DFT results

With SCAN, we obtain for Zn3Hg2S4Se (010) in Imm2 (7.9 Å film) an ionization potential (IP) of 5.50 eV.

Calculations on the (110) surface of cubic diamond (carbon) (13.8 Å film, hydrogen-capped) with HSE06@PBE yield an E_vac − E_CBM of 0.81 eV.